Simulation summary

## hydroxylated wurtzite ZnO(0001), with 5.6 bridging OH per nm², surface Zn atom (bonded to 4 O; 1.3 Å below the adsorbate-free surface's top heavy atom) beside the adsorbed product of the step OH* + N2H4 → NHNH2* + H2O, coverage 0.92 per nm²
HSE06 ΔSCF on r2SCAN+rVV10 geometries results
remark: the slab has an unscreened polarization field; the slab's own field lowers the top's lines by roughly 0.2 eV against the substrate's; its calibration, in a metal, may not carry over; the product may have lower forms
Zn 2p3/2 binding energy (referenced to the vacuum level of the adsorbate-free surface, calibrated to one measured line): 1024.86 eV